Calculated properties

| crystal | space group | system | functional | remark | result |
|---|---|---|---|---|---|
| BiAlPt2Zr2 | I-42d | (110) slab, 11.2 Å thick film | optB88-vdW | - | vacuum work function 3.74 eV |
| In6Pd | P4/mmm | - | BEEF-vdW | - | density of states within about 0.4 eV of the Fermi energy 0.458 states/eV per atom |
| Hf3Al2Sr3O12 | R3 | neutral Hf-on-Al antisite defect (site 2 of 2), 40-atom supercell, referenced to the pure elements | r²SCAN | doubtful | ΔE_f 0.65 eV |
| Ag5Te2Se | C2/c | (010) surface, 13.4 Å film | HSE03 | doubtful: it includes the strain energy of another functional's geometry | E_surf 0.20 J m⁻² |
| ordered Cs2Ba0.5Sr0.5CdAs2 | I-42m | - | GGA-PBEsol | - | K_0 22 GPa |
| BiIn2NaI6 | R3 | neutral In vacancy (site 1 of 2), simulation box of 30 atoms | LDA | - | total magnetic moment per cell 1 μB; highest spin magnetic moment among all atomic sites 0.369 μB |
| AuCoHf2 | P21/m | (100) slab, 10.0 Å thick film | GGA-PBEsol | - | vacuum work function 4.43 eV |
| Sn3GaCuO8 | Cm | neutral Sn vacancy (site 2 of 2), simulation box of 26 atoms | HSE | - | density of states within about 0.4 eV of the Fermi energy 0.013 states/eV per atom |
| SrLi2AsH | Cmcm | neutral H vacancy, simulation box of 40 atoms | PBEsol+D3(BJ) | - | theoretical largest spacing between adjacent energy levels near the Fermi level 0.567 eV; theoretical HOMO-LUMO gap 0.567 eV |
| Ag3Au2Y3 | P-62m | (10-10) slab, 12.8 Å thick film | GGA-PBEsol | - | E_surf 1.47 J m⁻² |
| CsLiCd3O4 | Cm | (010) surface, 5.6 Å film | r²SCAN | - | theoretical VBM–CBM gap 1.28 eV |
| Cu2CaO3 | Pmmn | Sc on the Ca site, 1 of 8 replaced | r²SCAN | doubtful | ΔE_sub -1.90 eV |